Calculated properties

compound & space group & method & remark & E_form [eV/atom] \\
\hline
KSrHgSb (potassium strontium mercury antimonide) & P4̄3m, No. 215 & PBEsol & - & -0.7 \\
La3Si2 & P4/mbm & PBEsol & - & -0.7 \\
Ba₄Ge (barium germanide) & I4/m, No. 87 & PBEsol & - & -0.3 \\
Ga₄Al₃P₄As₃ & Imm2, No. 44 & optB88-vdW & doubtful: it includes the strain energy of another functional's geometry & -0.5 \\
Cs₂PbTe₂ (cesium lead telluride) & Ibam, No. 72 & HSE06 & - & -0.9 \\
Al₆P₄SbAs & C222, No. 21 & HSE06 & - & -0.6 \\
Mg2Zn3S2Se3 & Imm2 & PET-OMat-S (machine-learned potential) & - & -1.0 \\
Sc₂SbBi & R3̄m, No. 166 & optB88-vdW & doubtful: it includes the strain energy of another functional's geometry & -0.9 \\
ScRhIn5 & P4/mmm & HSE06 & - & -0.5 \\
Pb₅CdSn₂Se₈ (lead cadmium tin selenide) & Cm, No. 8 & r2SCAN & - & -0.6 \\
ordered W₀.₅Mo₀.₅N & P6̄m2, No. 187 & PBEsol & - & -0.4 \\
CuCdAlSe3 & Cm & PBEsol & - & -0.6 \\
Pd₃ZrSSe₄ & P3m1, No. 156 & PET-MAD-S 1.6 (machine-learned potential) & doubtful: it includes the strain energy of another functional's geometry & -0.6 \\
YScAl6 & P4/mmm & PET-MAD-S 1.6 (machine-learned potential) & - & -0.5 \\
BaMoAsO₆ & P3̄1c, No. 163 & LDA & doubtful: it includes the strain energy of another functional's geometry & -2.3 \\
Sr₃PbH₂ (strontium lead hydride) & Cmcm, No. 63 & HSE06 & - & -0.6 \\
MgGe2ZnO4 & Pmm2 & r2SCAN+rVV10 & doubtful: it includes the strain energy of another functional's geometry & -1.5 \\
ordered Hf₀.₇₅Ti₀.₂₅S₂ & R3̄m, No. 166 & BEEF-vdW & - & -1.6 \\
Ni₂CuIn₄ intermetallic & R3̄m, No. 166 & AM05 & - & 0.0 \\
BaSr₃Au₄Pb₄ intermetallic & C2/m, No. 12 & LDA & doubtful: it relaxed to a cell whose proportions differ from the given one's by over 8% & -0.6 \\
Ru₄AgPt₃Al₈ intermetallic & I4/mmm, No. 139 & r2SCAN & - & -0.9 \\
Ga₂Al₃B₃N₈ & P6̄m2, No. 187 & rVV10 & doubtful: it includes the strain energy of another functional's geometry & -0.3 \\
FeCo5Ge2 & I4/mmm & r2SCAN & doubtful & 0.0 \\
Co₂O₃ (cobalt oxide) & Ia3̄, No. 206 & LDA & - & -1.4 \\